With PBEsol on HSE06 geometries, we obtain for W on Hf's site next to a vacancy of O in monoclinic HfO2 (P21/c) (charge -1, spin 3/2, on the O site with 3 Hf at a mean 2.08 Å, about C1 symmetry, nucleus: Hf with 7 O at 2.07 to 2.27 Å, 3.51 Å from the atom with the most spin) a Voronoi spin population of the atom of 0.018 electrons.
Calculations on Cl on C's site next to N on C's site in 4H-SiC (P63mc) (4H polytype, charge -1, spin 1/2, on the hexagonal site of C and the hexagonal site of C, about C1 symmetry, nucleus: Si with 3 C at 1.83 to 1.84 Å and 1 Cl at 2.43 Å, with the most spin) with PBEsol on HSE06 geometries yield a Voronoi spin population of the atom of 0.246 electrons.